HSE06-D3//r2SCAN+rVV10 gives ZrCp(NMe2)3 adsorbed on α-quartz SiO2(0001) with 9.7 geminal silanols per nm² (non-dissociative adsorption, θ = 0.70 nm⁻²) (remark: the same calculation in r2SCAN+rVV10 missed its lab check) an adsorption energy (negative if bound) of -0.84 eV.

RPBE-D3//r2SCAN+rVV10 gives HF adsorbed on fluorinated rutile TiO2(110), with 5.2 terminal F and 5.2 bridging F per nm² (coverage 0.87 per nm², intact) (remark: not checked against measurements; depends on the slab's thickness; the surface is metastable, as it has a lower form) an adsorption energy (negative if bound) of -0.17 eV.

rev-vdW-DF2 gives CH<sub>3</sub>CCC(CH<sub>3</sub>)O adsorbed on the Co/Si-terminated CoSi<sub>2</sub>(110) surface (remark: this method missed its lab check) an adsorption energy (negative if bound) of -3.11 eV and a formation energy (against CH4(g), H2O(g) and H2(g)) of 4.35 eV.

HSE06-D3//r2SCAN+rVV10 predicts that atomic Cl adsorbed on bare Si0.5Ge0.5(100), with buckled dimers (p(2×2)) (coverage of 0.82 × 10¹⁴ cm⁻²) (remark: the same calculation in r2SCAN+rVV10 missed its lab check; one random arrangement of the alloy) has an adsorption energy (negative if bound) of -3.85 eV and an adsorption energy (against half a free Cl2 molecule) of -2.54 eV.

HSE06-D3//r2SCAN+rVV10 gives SiH<sub>2</sub>Cl<sub>2</sub> adsorbed on bare hexagonal La<sub>2</sub>O<sub>3</sub>(0001) (non-dissociative adsorption, θ = 0.83 nm⁻²) (remark: not checked against measurements; at best metastable, as a reacted form is lower in r2SCAN+rVV10) an adsorption energy (negative if bound) of -1.68 eV.

rev-vdW-DF2 gives CoCp2 adsorbed on Al/Co-terminated CoAl(110) (remark: this method missed its lab check; the program warned about an electronic state) an adsorption energy (negative if bound) of -1.36 eV and a formation energy (against Co(s), CH4(g) and H2(g)) of 11.03 eV.

r2SCAN+rVV10//rev-vdW-DF2 gives adsorbed SiH<sub>4</sub> on Mo(110) with preadsorbed Cl at 8.9 atoms/nm² (1.12 nm² surface supercell) (remark: the same calculation in rev-vdW-DF2 missed its lab check on clean surfaces; an adsorbed state may be short-lived; it may split as it lands) an adsorption energy (negative if bound) of -0.19 eV.

RPBE-D3//r2SCAN+rVV10 gives B<sub>2</sub>H<sub>6</sub> adsorbed on monolayer MoS<sub>2</sub> (freestanding) (non-dissociative adsorption, θ = 0.72 nm⁻²) (remark: not checked against measurements) an adsorption energy (negative if bound) of -0.26 eV.

rev-vdW-DF2 predicts that atomic Cl adsorbed on Si-terminated ZrSi2(021) (axes c < a < b) (remark: this method missed its lab check) has an adsorption energy (negative if bound) of -3.95 eV and a formation energy (against HCl(g) and H2(g)) of -1.67 eV.

ωB97M-V//r2SCAN+rVV10 gives N<sub>2</sub> on the fully Si–H terminated Si(110) surface (non-dissociative adsorption, θ = 0.80 nm⁻²) (remark: not checked against measurements) an adsorption energy (negative if bound) of -0.09 eV.

RPBE-D3//r2SCAN+rVV10 gives acetylacetone (enol) adsorbed on hydroxylated monoclinic HfO2(001), with 7.6 bridging OH per nm² (non-dissociative adsorption, θ = 0.95 nm⁻²) (remark: not checked against measurements; at best metastable, as a reacted form is lower in r2SCAN+rVV10) an adsorption energy (negative if bound) of -0.91 eV.

rev-vdW-DF2//r2SCAN+rVV10 predicts that Hf(NMe2)4 adsorbed on bare monoclinic ZrO2(-111) (coverage 0.75 per nm², intact) (remark: not checked against measurements) has an adsorption energy (negative if bound) of -3.08 eV.

HSE06-D3//r2SCAN+rVV10 predicts that AlCl3 adsorbed on β-Si3N4(0001) with 6.0 F and 6.0 NH per nm² (coverage 0.67 per nm², intact) (remark: not checked against measurements; counts from the monomer, though the vapour can be largely dimers) has an adsorption energy (negative if bound) of -1.14 eV.

rev-vdW-DF2 predicts that SiH2I2 adsorbed on bare NiSi(010), in the setting Pnma, whose b is the shortest axis (coverage 0.89 per nm², intact) (remark: not checked against measurements; may include a relaxation of the slab itself; partly dissociated, with a bond stretched by over 18%; the thin slab distorts; the surface is metastable, as it has a lower form; at best metastable, as a reacted form is lower in r2SCAN+rVV10) has an adsorption energy (negative if bound) of -2.20 eV.

HSE06-D3//r2SCAN+rVV10 predicts that N(ads) on amorphous Al<sub>2</sub>O<sub>3</sub>, OH coverage 7.2 groups/nm² (coverage of 0.90 × 10¹⁴ cm⁻²) (remark: not checked against measurements; one small patch, and a learned potential made the glass; the surface is metastable, as it has a lower form; at best metastable, as a reacted form is lower in r2SCAN+rVV10; a bond of the surface opens) has an adsorption energy (negative if bound) of -1.10 eV and an adsorption energy (against half a free N2 molecule) of 3.80 eV.

vdW-DF2 predicts that an otherwise bare RuAl(110) surface with adsorbed acetylacetone enol (non-dissociative adsorption, θ = 1.00 nm⁻²) (remark: the same calculation in r2SCAN+rVV10 missed its lab check) has an adsorption energy (negative if bound) of -0.46 eV.

r2SCAN+rVV10 gives SiH3(NMe2) adsorbed on Ru(0001), with a quarter layer of O in hcp hollows (2×2) (non-dissociative adsorption, θ = 0.99 nm⁻²) (remark: not checked against measurements; at best metastable, as a reacted form is lower in r2SCAN+rVV10) an adsorption energy (negative if bound) of -1.30 eV.

HSE06-D3//r2SCAN+rVV10 gives Si(OEt)4 adsorbed on bare Ge(100), with buckled dimers (p(2×2)) (non-dissociative adsorption, θ = 0.78 nm⁻²) (remark: the same calculation in r2SCAN+rVV10 missed its lab check) an adsorption energy (negative if bound) of -1.45 eV.

HSE06-D3//r2SCAN+rVV10 predicts that HF on GaN(0001) carrying F at a 3:4 ratio to the top Ga atoms (non-dissociative adsorption, θ = 0.95 nm⁻²) (remark: not checked against measurements; partly dissociated, with a bond stretched by over 18%; the slab has an unscreened polarization field; a bond of the surface opens) has an adsorption energy (negative if bound) of -1.16 eV.

RPBE//rev-vdW-DF2 predicts that CH<sub>3</sub>Cl adsorbed on the Cu (111) facet (remark: the same calculation in rev-vdW-DF2 missed its lab check) has an adsorption energy (negative if bound) of 0.21 eV and a formation energy (against CH4(g), HCl(g) and H2(g)) of 1.14 eV.

rev-vdW-DF2 predicts that CH3CHCH2 adsorbed on Si-terminated C54-TiSi2(111) (remark: this method missed its lab check) has an adsorption energy (negative if bound) of -0.76 eV and a formation energy (against CH4(g) and H2(g)) of 2.07 eV.

rev-vdW-DF2 predicts that octafluorocyclobutane adsorbed on TiN(111), with a full layer of O in the places of the next N (non-dissociative adsorption, θ = 1.08 nm⁻²) (remark: not checked against measurements; an idealized termination) has an adsorption energy (negative if bound) of -0.30 eV.

RPBE//rev-vdW-DF2 gives adsorbed CO<sub>2</sub> on Ir(111) with preadsorbed O at 9.7 atoms/nm² (1.03 nm² surface supercell) (remark: the same calculation in rev-vdW-DF2 missed its lab check on clean surfaces; the search may have missed a lower arrangement of the layer) an adsorption energy (negative if bound) of 0.11 eV and a change in adsorption energy from the clean surface (positive if weaker) of 0.01 eV.

r2SCAN+rVV10//rev-vdW-DF2 predicts that MoO2 adsorbed on Mo/Si-terminated tetragonal MoSi2(110) (remark: the same calculation in rev-vdW-DF2 missed its lab check) has an adsorption energy (negative if bound) of -5.56 eV and a formation energy (against Mo(s), H2O(g) and H2(g)) of -1.12 eV.